DFT results

Task: estimate the r²SCAN result for a calcium dopant on a silicon site in NiSi2 in Fm-3m.
Answer: Bader charge of Ca 1.19 e, magnetic moment of Ca 0 μB, relaxation volume 13.0 Å³, shortest Ca-Ni distance 2.52 Å and shortest Ca-Si distance 2.78 Å

Task: estimate the r²SCAN result for calcium diffusion via vacancies in NTa in P-6m2 (substitutional on the Ta site, paired with V_Ta) (remark: a structure wasn't relaxed in its final electronic state).
Answer: Bader charge of Ca (in the lowest state) 1.28 e, magnetic moment of Ca (in the lowest state) 0.12 μB, relaxation volume (in the lowest state) 0.0 Å³, shortest Ca-N distance (in the lowest state) 2.27 Å and shortest Ca-Ta distance (in the lowest state) 2.83 Å

Task: estimate the r²SCAN result for Ca on Hf's site next to S on O's site in monoclinic HfO2 in P21/c (charge 0, on the O site with 3 Hf at 2.04 to 2.14 Å, atom: Ca with 6 O at 2.15 to 2.38 Å and 1 S at 2.67 Å, part of the defect).
Answer: Bader charge of Ca (ground state) 1.54 e

Task: estimate the r²SCAN result for Ca migration by the vacancy mechanism in NbSi2 in P6222 (on Si's site, paired with a vacancy of Si).
Answer: Bader charge of Ca (in the lowest state) 1.12 e, magnetic moment of Ca (in the lowest state) 0 μB, relaxation volume (in the lowest state) 9.1 Å³, shortest Ca-Nb distance (in the lowest state) 2.62 Å and shortest Ca-Si distance (in the lowest state) 2.75 Å